Calculated properties

- BaIr (space group No. 166), (11-20)-oriented surface, 6.5 Å film: r2SCAN E_vac − E_F 2.24 eV
- Ta2WV3C6 (space group P-1), Ti substituting for V (site 2 of 2), 1 in 6: r2SCAN substitutional energy -1.31 eV
- V3Mn2Al2 (space group R-3m), (10-11) surface, 3.5 Å film: r2SCAN (remark: doubtful) electronic density of states near the Fermi level (within about 0.2 eV) 0.643 states/eV per atom, DOS spin polarization near E_F 15.30 %, maximum site-projected spin moment 4.111 μB
- Al5Ni2, thin (001)-oriented layer, about 10 Å thick: PBEsol electronic density of states near the Fermi level (within about 0.2 eV) 0.391 states/eV per atom